{"formula": "IrCd", "sg": "Pm-3m", "xc": "r2SCAN meta-GGA", "ΔE_f [eV atom⁻¹]": 0.30}
{"formula": "La3Pd4P4", "sg": "Immm", "xc": "r2SCAN meta-GGA", "ΔE_f [eV atom⁻¹]": -1.26}
{"formula": "MnSn7O16", "sg": "R-3", "xc": "r2SCANh", "ΔE_f [eV atom⁻¹]": -1.74}
{"formula": "Cu2InGaTe2Se2", "sg": "C2", "xc": "r2SCAN+rVV10", "ΔE_f [eV atom⁻¹]": -0.41}
{"formula": "Zr4N3", "sg": "C2/m", "xc": "DFT (PBEsol)", "ΔE_f [eV atom⁻¹]": -1.72}
{"formula": "TiAu4", "sg": "I4/m", "xc": "r2SCAN meta-GGA", "ΔE_f [eV atom⁻¹]": -0.31}
{"formula": "Ti2Pt", "sg": "I4/mmm", "xc": "r2SCAN meta-GGA", "ΔE_f [eV atom⁻¹]": -0.76}
{"formula": "CaLa2Te4", "sg": "I-42d", "xc": "r2SCAN+rVV10", "ΔE_f [eV atom⁻¹]": -1.88}
{"formula": "rock-salt ScN", "sg": "Fm-3m", "expt.": "formation enthalpy -285 kJ/mol, or -1.48 eV/atom (298 K)", "xc": "HSE06 hybrid DFT", "ΔE_f [eV atom⁻¹]": -2.07}
{"formula": "PdTeSe", "sg": "P-3m1", "xc": "optB86b-vdW", "ΔE_f [eV atom⁻¹]": -0.30}
{"formula": "La2O2Te", "sg": "I4/mmm", "xc": "r2SCAN meta-GGA", "ΔE_f [eV atom⁻¹]": -3.30}
{"formula": "Ta8Au", "sg": "I4/mmm", "xc": "r2SCAN meta-GGA", "ΔE_f [eV atom⁻¹]": -0.06}
{"formula": "CaCr2F12", "sg": "R-3", "xc": "r2SCAN+rVV10", "ΔE_f [eV atom⁻¹]": -2.81}
{"formula": "CuGePS", "sg": "Pmn21", "xc": "r2SCAN meta-GGA", "ΔE_f [eV atom⁻¹]": -0.28}
{"formula": "CrFe15P64", "sg": "C2", "xc": "r2SCAN meta-GGA", "ΔE_f [eV atom⁻¹]": -0.32}
{"formula": "SrHfO3", "sg": "Pnma", "expt.": "formation enthalpy -3.6969 eV/atom (298 K)", "xc": "r2SCAN+rVV10", "ΔE_f [eV atom⁻¹]": -3.71}
{"formula": "defect chalcopyrite HgGa2Te4", "sg": "I-4", "xc": "r2SCAN meta-GGA", "ΔE_f [eV atom⁻¹]": -0.37}
{"formula": "TmAgMo2O8", "sg": "P4/nnc", "case": "spin polarization neglected", "xc": "r2SCAN meta-GGA", "ΔE_f [eV atom⁻¹]": -2.33}
{"formula": "stronalsite (Na2SrAl4Si4O16)", "xc": "r2SCAN meta-GGA", "ΔE_f [eV atom⁻¹]": -3.12}
{"formula": "TbAs3Se6", "sg": "P21/m", "xc": "r2SCAN+rVV10", "ΔE_f [eV atom⁻¹]": -0.62}
{"formula": "Y5Ag2Si2", "sg": "Cmce", "xc": "r2SCAN meta-GGA", "ΔE_f [eV atom⁻¹]": -0.54}
{"formula": "beta-CsBiS2", "xc": "r2SCAN+rVV10", "ΔE_f [eV atom⁻¹]": -0.90}
{"formula": "SrAu3In3", "sg": "Pmmn", "xc": "r2SCAN meta-GGA", "ΔE_f [eV atom⁻¹]": -0.56}
{"formula": "Ag2SeCl6", "sg": "R-3", "xc": "r2SCAN+D4", "ΔE_f [eV atom⁻¹]": -0.55}